Computed values

When Ti6CoPt [I4/mmm] (-1% biaxial strain in the (001) plane) is calculated with r2SCAN (remark: doubtful: the average over energy may be far from the value at the Fermi level itself, and can even change the other way), the DOS within ~0.2 eV of E_F is 1.136 states/eV per atom.

We ran r2SCAN on Sc2AsSe [Pmmn] and found that its K_0 is 87 GPa.

When BeCu₂SiTeSe₃ [Cm] is calculated with r2SCAN (remark: doubtful: it includes the strain energy of another functional's geometry), the E − E(P1 order, 67% unlike pairs) is 31.29 meV per atom.

We ran r2SCAN on B1 yttrium mononitride (-1% biaxial strain in the (111) plane) and found that its strain energy is 3.607 meV per atom and its mean in-plane normal stress in the tension-positive convention is -4.006 GPa.